| Crystal | Symmetry | Case | Method | Paramagnet's gap by DMFT on the frontier bands [eV] | Paramagnet's lasting local moment along one axis by DMFT on the frontier bands [μB] |
|---|---|---|---|---|---|
| BaVO3 | Pm-3m | bands: r2scan, kelvin: 600 | r²SCAN+DMFT on the frontier bands at 600 K, paramagnetic | 0.0 | 0.3 |